[HSE06 hybrid DFT] ScPt2Co (P4/mmm): calculated band gap = 0.00 eV
[GW (G₀W₀@PBE)] Ba2ZnB2O6 (R-3m, rhombohedral): calculated band gap = 5.72 eV